Computed values

RPBE gives Al3Zr4 (P6/mmm) (remark: not checked against measurements) a spin-summed Fermi surface area of 17.8 Å⁻², an average Fermi velocity of 4.90 ×10⁵ m/s and a Fermi-level DOS per atom of 0.512 states/(eV atom). scalar-relativistic PBE0 predicts that an isolated neutral Al–Rh atom pair (lowest state found, referenced to the free atoms) (remark: not checked against measurements) has an energy relative to the separated atoms at R = 0.2 Å of 10602.3 eV, an energy relative to the separated atoms at R = 0.25 Å of 6496.9 eV, an energy relative to the separated atoms at R = 0.3 Å of 4258.1 eV, an energy relative to the separated atoms at R = 0.35 Å of 2957.3 eV, an energy relative to the separated atoms at R = 0.4 Å of 2120.3 eV and an energy relative to the separated atoms at R = 0.45 Å of 1522.7 eV. r2SCAN+rVV10 predicts that a shorted capacitor of tetragonal (P42/nmc) HfO2 (100) between Mo(110) electrodes (8 cation planes thick, clamped to the polar phase's lattice, pseudocubic indices, fourfold axis in the plane along the polar phase's long axis, bcc Mo strained to fit the film, abrupt single-domain model) (remark: not checked against measurements) has an E − E_polar for the same capacitor stack of 76 meV per formula unit and a part of the energy relative to the polar capacitor that comes from the two interfaces and the field of -0.14 J/m². PBE0-D3(BJ)/SMD//B3LYP-D4 gives the aqueous oxidation of the Si-Si bond of Si(OH)-Si at a corner of a ten-atom cage cut from silicon and capped with H, as on a (111) face (a cluster model of silicon) by H2O2 (extra explicit H2O: 3, etchant: 1 mol/L, reaction type: multistep oxidation) (remark: this method missed its lab check) a Gibbs free energy barrier at 25 °C (largest rise from the reactants or any preceding minimum) of 88.4 kJ mol⁻¹ and a lg(k/s⁻¹) per bond from Eyring theory at 25 °C and c(etchant) = 1 mol/L of -2.7. transition-state theory on r2SCAN+rVV10 predicts that the reaction O-H* + Mo(NtBu)2(NMe2)2 → O-Mo(NtBu)(NHtBu)(NMe2)2* (Mo(NtBu)2(NMe2)2 = bis(tert-butylimido)bis(dimethylamido)molybdenum) on amorphous MoO3 with 4.1 OH/nm² (model of the native oxide on Mo) (lateral cell area 1.46 nm², under 10 Pa of gas) (remark: this method missed its lab check on sticking probabilities; a lower path may exist; an electron probably moves on adsorption; one patch of a glass that a learned potential made; the adsorbed molecule is an ion; with estimated vibrations) has a log10 of the pre-exponential factor for the reaction from the adsorbed state in s⁻¹ at 250 °C of 9.3 and a lg(k/s⁻¹) for the reaction starting from the adsorbed state, 250 °C of 6.4. rev-vdW-DF2 gives Al(C2H5)3F* → Al(C2H5)2F* + C2H5* on Al-terminated Al3Ti(110) (remark: this method puts whole depositions too far uphill) an energy of reaction with all species adsorbed separately of -0.22 eV. DFT-HSE06 predicts that Cu-for-W substitution in a freestanding 2H-phase WS2 monolayer (remark: such values missed their lab check) has an ε(2-/-) − Ev of 2.52 eV, an Ec − ε(2-/-) of -0.16 eV and an ε(-1/-2) − E_vac of -3.59 eV. r2SCAN+rVV10//rev-vdW-DF2 gives Ru(dmbd)(CO)3 adsorbed on Ru(0001) precovered with 0.6 dmbd per nm² (1.59 nm² cell, dmbd: 2,3-dimethylbutadiene) (remark: the same calculation in rev-vdW-DF2 missed its lab check on clean surfaces; a ligand is bound by another atom than usual) an adsorption energy (negative values indicate binding) of -4.31 eV. DFT-r2SCAN gives the Σ51 (551)[1-10] symmetric tilt grain boundary in fcc Au (remark: a lower structure may exist) a minimum Au–Au separation of 2.68 Å. DFT-r2SCAN predicts that the antiphase boundary on (110) in GaAs (F-43m) (after sliding sideways from the ideal structure, under 2% compressive biaxial strain in the plane, repeated every 30 Å) (remark: not checked against measurements) has a computed narrowing of the energy gap Eg of 0.288 eV, a valence band edge shift with respect to the perfect crystal of 0.127 eV and an E_CBM − E_CBM(perfect crystal) of -0.161 eV. scalar-relativistic ωB97M-V gives an isolated pair of neutral S and Ti atoms (lowest electronic state found, head-on collision, by centre-of-mass energy) (remark: not checked against measurements) a closest-approach distance at 1 eV of 1.586 Å, a closest-approach distance at 3 eV of 1.527 Å, a closest-approach distance at 10 eV of 1.391 Å, a closest-approach distance at 30 eV of 1.189 Å, a closest-approach distance at 100 eV of 0.927 Å and a closest-approach distance at 300 eV of 0.699 Å. r2SCAN ΔSCF on r2SCAN+rVV10 geometries predicts that an N atom (in C6H18N3Si; bonded to 2 C and Si) of reacted SiH(NMe2)3 (split into C6H18N3Si (on Al and Ni) and H (on Ni)) on pristine NiAl(110) (areal coverage of 1.08 per square nanometer) (remark: not checked against measurements; other products may be lower) has an initial-state part of the N 1s shift (relative to N bonded to 2 C and Si in gaseous SiH(NMe2)3, after adding the adsorbate-free surface's work function) of 1.66 eV. PBEsol (partly with r2SCAN force constants) + T-matrix and Boltzmann transport gives an iron-on-aluminum substitution in cubic AlAs (neutral charge state, spin moment 5 μB, defect density 1×10²⁰ cm⁻³) (remark: the same calculation in r2SCAN missed its lab check; leaves out scattering by the defect's spin or reorientation) an average inverse phonon lifetime due to defects at 0.5 THz of 0.019 ns⁻¹, an average inverse phonon lifetime due to defects at 1 THz of 0.37 ns⁻¹, an average inverse phonon lifetime due to defects at 1.5 THz of 2.5 ns⁻¹, an average inverse phonon lifetime due to defects at 2 THz of 18 ns⁻¹, an average inverse phonon lifetime due to defects at 3 THz of 42 ns⁻¹ and an average inverse phonon lifetime due to defects at 4 THz of 42 ns⁻¹. DFT (LDA) predicts that polar orthorhombic (Pca21) HfO2 with Ga on 12.5% of the cation sites and Nb on 12.5% of the cation sites (stress-free, one quasi-random Hf24Ga4Nb4O64 cell, lowest unconstrained path found for polarization reversal in 32 formula units) (remark: not checked against measurements; the saddle is unconfirmed) has a polarisation switching barrier of 16.2 meV per formula unit. DD-PBE0 on HSE06 geometries predicts that an oxygen–zinc divacancy in wurtzite OZn (charge +2, spin 1, about Cs symmetry, nucleus: Zn with 4 O at 1.90 to 2.00 Å, 4.69 Å from the atom with the most spin) has a zinc-67 nuclear quadrupole coupling constant (NQCC) of -14.7 MHz and a net unpaired spin inside the atomic Voronoi polyhedron of 0.002 electrons. RPBE//rev-vdW-DF2 predicts that Cl adlayer on the Si-terminated Mo3Si(110) surface (simulation cell of 1.35 nm² in the surface plane) (remark: not checked against measurements; the surface itself rearranges) has a mean formation energy per adsorbate at 10.3 per nm², against Cl2(g) of -1.18 eV and a mean formation energy per adsorbate at 11.8 per nm², against Cl2(g) of -0.99 eV. r2SCAN + T-matrix and Boltzmann transport gives a bismuth-on-silicon substitution in 3C-CSi ([defect] = 1×10²⁰ cm⁻³, q = +1, ignoring scattering from mobile carriers) (remark: this method missed its lab check on dopants that give free carriers; the defect's scattering is probably a little low) a kL (T = 300 K, boundary scattering length 20 nm) of 30.9 W/m·K, a kL (T = 300 K, boundary scattering length 100 nm) of 68.4 W/m·K and a kL (T = 300 K, boundary scattering length 1000 nm) of 104 W/m·K. PBEsol + Boltzmann transport with a constant relaxation time gives Bi3CuZr5 (P63/mcm) (after r2SCAN structural relaxation) (remark: the same calculation in r2SCAN missed its lab check on Hall coefficients for a constant mean free path; so anisotropic that a polycrystal's value can lie far from the mean) an ordinary RH (B ∥ a, B → 0, 295 K) of 4.38 ×10⁻¹⁰ m³/C, a weak-field ordinary Hall constant at 295 K for a c-axis field (positive if hole-like) of -10.6 ×10⁻¹⁰ m³/C and an orientationally averaged weak-field ordinary Hall coefficient at 295 K of -0.630 ×10⁻¹⁰ m³/C. LAK on r2SCAN geometries gives a Ga atom (bonded to 6 O; to 5 O without the defect; 3.80 Å from the defect) at an O vacancy (charge 0; the missing O was bonded to 3 Ga; nearest metals Ga at 1.7 Å, Ga at 1.9 Å, Ga at 3.1 Å, Ga at 3.2 Å and Ga at 3.7 Å) in non-crystalline Ga2O3 (remark: such values missed their lab check; a learned potential made the glass; includes a lasting rearrangement of the glass) a NQCC C_Q for Ga-71 of 13.4 MHz. LDA on PBEsol geometries gives Ti lattice sites left vacant at random in SiTi (Pnma) (defect-to-lattice-site ratio 3.1:100, corresponding to 6% of the titanium positions) a Fermi-level DOS per atom of 0.48 states/(eV atom). DFT-r2SCAN predicts that planar-constrained hexagonal h-AlN doped with Ge on 12.5% of cation sites and charge-balanced by 4.17% cation vacancies (zero external stress, random alloy modelled by one Al40Ge6N48 SQS) (remark: not checked against measurements) has a unit-cell parameter a of 3.290 Å and a unit-cell parameter c of 4.193 Å. ωB97X-D3(BJ) predicts that the gas-phase protolysis Pt(MeCp)(CH3)3 + N2H4 → Pt(NH2NH)(CH3)3 + MeCpH (MeCpH: 1-methylcyclopentadiene) has a length of the newly formed Pt–N bond in the first product of 2.06 Å, a Pt–N Mayer bond order in the first product (new bond) of 0.97, a Hirshfeld charge of Pt in the first product of 0.51 e, a r_H–C (new bond in product 2) of 1.11 Å and a Mayer bond order of the new H-C bond in the second product of 0.92. DFT-HSE06 predicts that an iron-on-indium substitution neighboring an indium-site vacancy in cubic In2O3 (lowest-energy state along the hop path) (remark: a rival form or path lies close; not checked against measurements) has an Ω_rel for q = -3 with EF at the valence-band maximum of 3.0 Å³ and a relaxation volume of the defect with charge -3, electron chemical potential at the CBM of -14.9 Å³. DFT-r2SCAN predicts that fcc Rh symmetric tilt Σ5 (310)/[001] GB with C solute (one segregated atom for every 0.91 nm² of boundary) (remark: not checked against measurements) has a FS segregation energy with the solute in its most stable site on either fracture surface, interstitial site in bulk Rh as zero (negative = bound) of -1.41 eV.